DFT results

formula & space group & theory & surface energy [J/m²] \\
\hline
orthorhombic SrBr$_2$(210) slab & Pbca & r2SCAN & 0.25 \\